Simulation summary

When LaTeSe2O [P4/nmm] is calculated with MACE-MPA-0 (machine-learned potential), the lowest optical phonon at the zone centre (negative if imaginary) is 35.29 cm⁻¹. When C12H9NOS2 [P21/c] (at p = 2 GPa) is calculated with r²SCAN+D3(BJ), the lowest optical phonon at the zone centre (negative if imaginary) is 17.95 cm⁻¹. We ran PET-OMat-S (machine-learned potential) on intermetallic V2Pt3Zn [P4/mmm] and found that its lowest optical phonon at the zone centre (negative if imaginary) is 62.26 cm⁻¹. When intermetallic CoNi3Cu4 [Cmm2] is calculated with GGA-PBEsol, the lowest optical phonon at the zone centre (negative if imaginary) is 131.6 cm⁻¹. We ran HSE06 on ZrCuSi [P63/mmc] and found that its lowest optical phonon at the zone centre (negative if imaginary) is 104.9 cm⁻¹. When intermetallic Mn2PtPdNi2 [P4/mmm] is calculated with PET-OMat-S (machine-learned potential), the lowest optical phonon at the zone centre (negative if imaginary) is 75.25 cm⁻¹. When intermetallic HfCu2Zn [P4/mmm] (fixed TiCu2Zn cell) is calculated with HSE06, the lowest optical phonon at the zone centre (negative if imaginary) is 120.1 cm⁻¹. We ran HSE06 on palladium nickel silicide (Pd2NiSi4) [C2/m] and found that its lowest optical phonon at the zone centre (negative if imaginary) is 53.63 cm⁻¹. When Rb2PdO2 [Immm] is calculated with r²SCAN, the lowest optical phonon at the zone centre (negative if imaginary) is 66.55 cm⁻¹. When SrGeSb2O8 [C2/m] is calculated with GGA-PBEsol, the lowest optical phonon at the zone centre (negative if imaginary) is -60.92 cm⁻¹, the mean electronic relative permittivity is 3.961 and the long-wavelength refractive index (mean over directions) is 1.990. When barium hafnium ruthenium oxide (Ba4Hf3RuO12) [P4/mmm] is calculated with SevenNet-l3i5 (machine-learned potential), the lowest optical phonon at the zone centre (negative if imaginary) is 55.07 cm⁻¹. We ran PET-OMat-S (machine-learned potential) on magnesium lanthanum copper antimonide (MgLaCu2Sb2) [P-3m1] and found that its lowest optical phonon at the zone centre (negative if imaginary) is 33.33 cm⁻¹. When intermetallic SnPd4In [Cmmm] is calculated with PET-OMat-S (machine-learned potential), the lowest optical phonon at the zone centre (negative if imaginary) is -41.80 cm⁻¹. When Pb5ZnSe5Te [P3] is calculated with PET-OMat-S (machine-learned potential), the lowest optical phonon at the zone centre (negative if imaginary) is 31.74 cm⁻¹. We ran MACE-MPA-0 (machine-learned potential) on Ca2Ni6SiC [R-3m] and found that its lowest optical phonon at the zone centre (negative if imaginary) is 93.07 cm⁻¹. We ran MACE-MPA-0 (machine-learned potential) on RuCo2CuNiAl5 [Amm2] and found that its lowest optical phonon at the zone centre (negative if imaginary) is 72.38 cm⁻¹.